SOGGA11 gives an arsenic atom occupying an antimony lattice site (site 2 of 3) in Y₆Sb₅Se in C2/m, no. 12 (1 of 15 replaced) a density of states within about 0.4 eV of the Fermi energy of 0.218 states/eV per atom.
DFT-LDA gives a neutral gallium vacancy (next to 4 N) in Ga₃Al₃N₄As₂ in P3m1, no. 156 (36-atom supercell) a density of states within about 0.4 eV of the Fermi energy of 0.104 states/eV per atom.